Calculated properties

Compound  Space group  System  Functional  Remark  Result
Y4BiS3  I4/mmm  -  HSEsol  -  density of states N(E) averaged over approximately E$_F$ ± 0.2 eV 0.350 states/eV per atom; polycrystalline shear modulus in the Voigt-Reuss-Hill approximation 45.48 GPa; Young's modulus (Voigt–Reuss–Hill average) 116.6 GPa; C$_{11}$ 211.4 GPa; C$_{12}$ 26.01 GPa; C$_{13}$ 22.89 GPa
Pd$_2$Ti  #139  +1.5% uniaxial deformation along [100]  r2SCAN  -  density of states N(E) averaged over approximately E$_F$ ± 0.2 eV 0.589 states/eV per atom; average v$_F$ 3.602 10⁵ m/s; strain energy -2.134 meV per atom; stress along the uniaxial loading direction (positive for tension) -1.575 GPa
SnCr$_2$Nb$_6$  #44  +3% (001) biaxial strain  rMS-RPBEl  -  density of states N(E) averaged over approximately E$_F$ ± 0.2 eV 1.065 states/eV per atom; strain energy 22.46 meV per atom; average of the two in-plane principal stresses (tension taken as positive) 7.295 GPa
RhY$_4$Te$_3$  #65  -  OFR2  -  density of states N(E) averaged over approximately E$_F$ ± 0.2 eV 0.710 states/eV per atom
zirconium(IV) telluride (ZrTe$_2$)  #166  -  r2SCAN+D3(BJ)  -  density of states N(E) averaged over approximately E$_F$ ± 0.2 eV 0.220 states/eV per atom
Ge$_7$Sn  #215  -  LDA  -  density of states N(E) averaged over approximately E$_F$ ± 0.2 eV 0.024 states/eV per atom; polycrystalline shear modulus in the Voigt-Reuss-Hill approximation 47.68 GPa; Young's modulus (Voigt–Reuss–Hill average) 115.6 GPa; C$_{11}$ 114.5 GPa; C$_{12}$ 43.07 GPa; C$_{44}$ 57.85 GPa
PdHF$_6$  #12  -  r2SCAN+D3(BJ)  doubtful: the average over energy may be far from the value at the Fermi level itself, and can even change the other way  density of states N(E) averaged over approximately E$_F$ ± 0.2 eV 0.663 states/eV per atom
Cu$_5$MnAs  #123  under 20 GPa pressure  r2SCAN  -  density of states N(E) averaged over approximately E$_F$ ± 0.2 eV 0.439 states/eV per atom; spin polarization near the Fermi level -21.35 %; maximum spin magnetic moment on a single atom 3.874 μ_B
VTe$_3$  #63  under 0.5 GPa pressure  r2SCAN+D3(BJ)  -  density of states N(E) averaged over approximately E$_F$ ± 0.2 eV 0.447 states/eV per atom
ZrHfSe$_2$Te$_2$  #164  -  HSE06+D3(BJ)  -  density of states N(E) averaged over approximately E$_F$ ± 0.2 eV 0.175 states/eV per atom
CaAuP  P-6m2  -  r2SCAN  -  density of states N(E) averaged over approximately E$_F$ ± 0.2 eV 0.209 states/eV per atom
Ta6PdPt  Pm-3  -  LDA  -  density of states N(E) averaged over approximately E$_F$ ± 0.2 eV 1.078 states/eV per atom
TaZr$_5$Si$_4$  #83  -  mBEEF  -  density of states N(E) averaged over approximately E$_F$ ± 0.2 eV 0.607 states/eV per atom
PtCuSc$_3$  #10  -  vdW-DF3-opt2  -  density of states N(E) averaged over approximately E$_F$ ± 0.2 eV 0.949 states/eV per atom
Zn$_2$Ni$_4$TiGe  #123  -  PBEsol  -  density of states N(E) averaged over approximately E$_F$ ± 0.2 eV 0.631 states/eV per atom
Rh4CuAl5  P4/mmm  +2.4% biaxial strain in the (001) plane  PBEsol  doubtful  density of states N(E) averaged over approximately E$_F$ ± 0.2 eV 0.356 states/eV per atom